{"formula": "Hf2VTiN4", "sg": "Cmmm", "xc": "LDA", "remark": "doubtful: it includes the strain energy of another functional's geometry", "formation energy [eV per atom]": -2.19}
{"formula": "rhombohedral Y2Sc3N5", "sg": "No. 166", "xc": "AM05", "formation energy [eV per atom]": -2.07}
{"formula": "tetragonal Mg2HgZnS4", "sg": "No. 99", "xc": "PBEsol", "formation energy [eV per atom]": -0.84}
{"formula": "monoclinic RuNiGeSi", "sg": "No. 6", "xc": "LDA", "remark": "doubtful: it includes the strain energy of another functional's geometry", "formation energy [eV per atom]": -0.44}